Calculations on Au6Zn2Cu (P-1) with r²SCAN (remark: doubtful: the cell and its end members may not have kept one structure) yield a mixing energy relative to Au2Cu and Au2Zn in the C2/m structure of -8.486 meV atom⁻¹.